Simulation summary

| compound | symmetry | method | NN Cu–Ge separation [Å] | NN Zn–Ge separation [Å] | NN Ba–Ge separation [Å] |
|---|---|---|---|---|---|
| Ba₂Cu₃Ge₄Zn | No. 115 | r2SCAN | 2.54 | 2.58 | 3.35 |